First-principles data

hexagonal TaN in P-6m2, random distribution of tantalum vacancies, 5.9 per 100 lattice sites, or 12% of the Ta sites
functional: PBEsol
shortest distance from Ta to the nearest Ta: 2.76 Å
shortest distance from Ta to the nearest N: 1.84 Å
shortest distance from N to the nearest N: 2.56 Å

TaC in Fm-3m, randomly placed Ta vacancies, 5.8 per 100 lattice sites, or 12% of the Ta sites
functional: PBEsol
remark: some light atoms bonded to each other
shortest distance from Ta to the nearest Ta: 2.98 Å
shortest distance from Ta to the nearest C: 2.03 Å
shortest distance from C to the nearest C: 1.31 Å